Simulation summary

| Compound | System | Theory | Remark | Standard-state Gibbs free energy change (25 °C) [kJ mol⁻¹] |
|---|---|---|---|---|
| aqueous conversion of [Te(PO4)(OH)5]²⁻ (octahedral, singlet, ligand bound by 1 phosphoryl O) to [TeO(HPO4)(OH)4]²⁻ (octahedral, singlet, ligand bound by 1 phosphoryl O, protonated at phosphoryl O) | balanced by liquid water; ligand, in any protonation state: phosphate | ωB97M-V/SMD//B3LYP-D4 with 12 explicit outer waters and a learned potential's vibrations | not checked against measurements; unsure by about 10 kJ/mol | 15.0 |
| aqueous conversion of [Sn(C2H3O2)(OH)(H2O)] (distorted trigonal pyramidal, singlet, ligand bound by 1 carboxyl O) to [Sn(C2H3O2)(OH)] (trigonal pyramidal, singlet, ligand bound by 2 carboxyl O) | balanced by liquid water; ligand, in any protonation state: acetate | LC-ωPBE-D3(BJ)/SMD//B3LYP-D4 with no outer waters | not checked against measurements | 2.1 |
| aqueous conversion of [Ti(H2PO4)2(OH)3(H2O)]⁻ (octahedral, singlet, ligand bound by 2 phosphoryl O, protonated at phosphoryl O ×4) to [Ti(HPO4)(H2PO4)(OH)2(H2O)]⁻ (octahedral, singlet, ligand bound by 3 phosphoryl O, protonated at phosphoryl O ×3) | balanced by liquid water; ligand, in any protonation state: phosphate | ωB97M-V/SMD//B3LYP-D4 with 12 explicit outer waters and a learned potential's vibrations | not checked against measurements; unsure by about 10 kJ/mol | 2.0 |
| the aqueous conversion of [RuO(C2O4)(H2O)3] (octahedral, triplet, ligand bound by 2 carboxyl O) to [Ru(C2O4)(OH)2(H2O)] (trigonal bipyramidal, singlet, ligand bound by 2 carboxyl O) | balanced by liquid water; ligand, in any protonation state: oxalate | ωB97M-V/SMD//B3LYP-D4 with no outer waters | not checked against measurements | 25.4 |
| aqueous conversion of [ZnI2(H2O)2] (tetrahedral, singlet) to [ZnI2(H2O)4] (octahedral, singlet) | any H2O consumed or released counted as liquid water | r²SCAN-D4/SMD//B3LYP-D4 with no outer waters | not checked against measurements | 30.5 |
| aqueous conversion of [Mg(C2O4)(OH)(H2O)3]⁻ (octahedral, singlet, ligand bound by 2 carboxyl O) to [Mg(C2O4)(OH)(H2O)2]⁻ (trigonal bipyramidal, singlet, ligand bound by 2 carboxyl O) | balanced by liquid water; ligand, in any protonation state: oxalate | r²SCAN-D4/SMD//B3LYP-D4 with no outer waters | not checked against measurements | 2.9 |
| the aqueous conversion of [Te(C4H4O6)(OH)2] (seesaw, singlet, ligand bound by 1 alcohol O and 1 carboxyl O, protonated at alcohol O and carboxyl O) to [Te(C4H4O6)(OH)2(H2O)] (square pyramidal, singlet, ligand bound by 1 alcohol O and 1 carboxyl O, protonated at alcohol O and carboxyl O) | balanced by liquid water; ligand, in any protonation state: L-tartrate | r²SCAN-D4/SMD//B3LYP-D4 with no outer waters | not checked against measurements | 8.8 |
| aqueous conversion of [Bi(SO4)2(H2O)6]⁻ (distorted dodecahedral, singlet, ligand bound by 2 sulfuryl O) to [Bi(SO4)2(H2O)5]⁻ (square antiprismatic, singlet, ligand bound by 3 sulfuryl O) | balanced by liquid water; ligand, in any protonation state: sulfate | PBE0-D3(BJ)/SMD//B3LYP-D4 with no outer waters | not checked against measurements | 7.6 |
| aqueous conversion of [Hf(C2H5O2)(OH)5]²⁻ (octahedral, singlet, ligand bound by 1 alcohol O, protonated at alcohol O) to [Hf(C2H4O2)(OH)4]²⁻ (octahedral, singlet, ligand bound by 2 alcohol O) | balanced by liquid water; ligand, in any protonation state: ethylene glycol | r²SCAN-D4/SMD//B3LYP-D4 with no outer waters | not checked against measurements | -3.6 |
| the aqueous conversion of [MoO3(C6H5O3)(H2O)]⁻ (distorted octahedral, singlet, ligand bound by 1 carbonyl O and 1 phenolic O) to [MoO3(C6H5O3)]⁻ (trigonal bipyramidal, singlet, ligand bound by 1 carbonyl O and 1 phenolic O) | balanced by liquid water; ligand, in any protonation state: maltolate | PBE0-D3(BJ)/SMD//B3LYP-D4 with no outer waters | not checked against measurements | -13.4 |
| aqueous conversion of [Au(C3H3O4)(H2O)3]²⁺ (square planar, singlet, ligand bound by 1 carboxyl O, protonated at carboxyl O) to [Au(C3H4O4)(OH)(H2O)2]²⁺ (square planar, singlet, ligand bound by 1 carboxyl O, protonated at carboxyl O ×2) | balanced by liquid water; ligand, in any protonation state: malonate | ωB97M-V/SMD//B3LYP-D4 with no outer waters | not checked against measurements | 9.5 |
| aqueous conversion of [Mn(NH3)5(H2O)]³⁺ (octahedral, quintet) to [Mn(NH3)5(H2O)]³⁺ (octahedral, triplet) | - | ωB97M-V/SMD//B3LYP-D4 with no outer waters | not checked against measurements | 42.5 |